{"formula": "vanadium platinum carbide (V2PtC)", "sg": "P63/mmc, hexagonal", "case": "(10-10)-oriented surface", "xc": "DFT-r2SCAN", "E_vac − E_F [eV]": 4.70}
{"formula": "Na5Ag2Tl5 intermetallic", "sg": "R-3m, rhombohedral", "case": "(01-12)-oriented surface", "xc": "DFT-r2SCAN", "E_vac − E_F [eV]": 2.76}
{"formula": "AsSeY2(10-14) slab", "sg": "R-3m, rhombohedral", "xc": "DFT-r2SCAN", "E_vac − E_F [eV]": 2.78}
{"formula": "TaV3", "sg": "Fm-3m", "case": "(110) surface", "xc": "DFT-PBEsol", "E_vac − E_F [eV]": 4.79}